According to the Wannier-Mott model (on r2SCAN's masses and permittivity), Ag2AlGaS4 (I-4) (remark: by the Wannier-Mott model) has a calculated electron–hole binding energy counted in the optical gap E_opt of 0.07 eV.